Computed values

sphalerite-type CdSe, +3% uniaxial strain along [110] | DFT-PBEsol (remark: without LO-TO splitting) | highest zone-center phonon: 166 cm-1 [observed: unstrained CdSe (zincblende, F-43m): zone-centre TO phonon 169 cm⁻¹ (300 K)]
tetragonal Ti2TaSn intermetallic (space group P4/mmm) | PET-OMat-S (machine-learned potential) | elastic constant C44: 79.84 GPa | Poisson's ratio (Hill average): 0.303 | longitudinal speed of sound in a polycrystal: 4.771 km/s | transverse speed of sound in a polycrystal: 2.537 km/s | elastic Debye temperature: 320.2 K
α-O (space group C2/m) | r2SCAN+D3(BJ)+SOC | largest spin moment on one atom: 0.831 μB | largest orbital moment on one atom, in size: 0.001 μB
orthorhombic scandium silver tin sulfide (ScAgSnS3) (space group Cmc2_1) | SevenNet-0+D3(BJ) (machine-learned potential) (remark: doubtful) | formation energy: -1.0 eV/atom
tetragonal Cu3In3SiSe8 (space group P-4) | optPBE-vdW | formation energy: -0.4 eV/atom
TiCu3S4 (space group P-43m) | HSE12s+SOC | calculated band gap: 0.0 eV
rhombohedral BaMgC2O6 (space group R-3) | DFT-HSE06 | calculated smallest direct gap: 6.393 eV
cubic cadmium scandium carbide (CdSc3C) (space group Pm-3m) | MACE-MPA-0 (machine-learned potential) | shear modulus (Hill average): 62.68 GPa | Young's modulus (Hill average): 152.9 GPa | elastic constant C11: 166.9 GPa | elastic constant C12: 53.08 GPa | elastic constant C44: 66.85 GPa | Poisson's ratio (Hill average): 0.220
YWN3 (space group Pm) | DFT-PBEsol | hole mass (harmonic mean over directions): 0.369 m_e | shear modulus (Hill average): 42.72 GPa | Young's modulus (Hill average): 116.2 GPa | Poisson's ratio (Hill average): 0.360 | longitudinal speed of sound in a polycrystal: 5.282 km/s
trigonal indium aluminum nitride (InAl2N3) (space group P3m1) | DFT (LDA) | volume: 12 Å³/atom
tetragonal barium palladium gallium silicide (BaPdGaSi2) (space group I4mm) | DFT-r2SCAN | volume: 21 Å³/atom
rhombohedral sodium yttrium selenide (NaYSe2) (space group R-3m), on the lattice of NaInSe2 | MS2 | calculated smallest direct gap: 2.856 eV
AuZnGa (space group P-62m) | DFT-r2SCAN | density of states within about 0.2 eV of the Fermi level: 0.285 states/eV per atom
tetragonal strontium gold antimonide (Sr2AuSb) (space group P4/mmm) | DFT-r2SCAN (remark: doubtful) | Drude plasma energy (in the basal plane): 1.872 eV
Ag2O3 (space group Fdd2) | DFT-PBEsol (remark: doubtful: two programs disagree under PBEsol) | formation energy: -0.1 eV/atom [observed: formation enthalpy 33.9 kJ/mol (298 K)]
zinc-blende Si0.5Ge0.5 (space group F-43m), +2.4% shear strain between [001] and [110] | DFT-PBEsol | energy relative to the unstrained cell: 2.671 meV/atom | shear stress: 1.679 GPa
rhombohedral sodium lithium bismuth iodide (NaLi2BiI6) (space group R3), +1.5% biaxial strain in the (0001) plane | PET-OMat-S (machine-learned potential) | energy relative to the unstrained cell: 1.392 meV/atom | mean in-plane stress, positive in tension: 0.391 GPa
orthorhombic Mo2CSi (space group Pmn2_1) | BLYP (remark: doubtful: it includes the strain energy of another functional's geometry) | formation energy: 0.0 eV/atom
tetragonal WPtNi intermetallic (space group P4/nmm) | DFT-HSE06 (remark: doubtful: the run may have ended in a false, metastable or unconverged electronic or spin state; without LO-TO splitting) | highest zone-center phonon: 257 cm-1
rhombohedral Zr2SbS (space group R3m) | DFT-r2SCAN | volume: 21 Å³/atom
orthorhombic titanium tungsten boride (TiWB) (space group Cmcm) | PET-MAD-S 1.6 (machine-learned potential) | lowest optical phonon at the zone centre (negative if imaginary): 145.8 cm⁻¹
MgHfIrAl (space group F-43m) | DFT-PBEsol | bulk modulus: 142 GPa
tetragonal neodymium copper phosphide (NdCuP2) (space group I-4m2) | DFT-HSE06 | magnetic moment: 0.7 μB/atom
Mg3NF3 (space group Pm-3m) | DFT-r2SCAN (remark: without LO-TO splitting) | highest zone-center phonon: 610 cm-1
NiSc (space group Cmcm) | DFT-HSE06 | bulk modulus: 103 GPa
orthorhombic ordered Cs0.25K0.75Cl (space group Cmmm) | HISS+SOC | volume: 34 Å³/atom
monoclinic CuInPd intermetallic (space group P2_1/m) | optB86b-vdW (remark: doubtful: it includes the strain energy of another functional's geometry) | formation energy: -0.3 eV/atom
triclinic OsSi4P4 (space group P1), -3% uniaxial strain along [010] | DFT-r2SCAN | volume: 17 Å³/atom
monoclinic ordered ZrSe1.75S0.25 (space group Cm) | BEEF-vdW | calculated smallest direct gap: 0.537 eV
Sr2H3Br (space group P-3m1) | RPA@r2SCAN | formation energy: -1.2 eV/atom
cubic barium zirconium fluoride (BaZrF6) (space group Fm-3m), on the lattice of SrZrF6 | evGW0@r2SCAN | calculated band gap: 11.1 eV
orthorhombic silver zinc oxide (Ag2ZnO2) (space group Ibam) | DFT-PBEsol | calculated smallest direct gap: 0.587 eV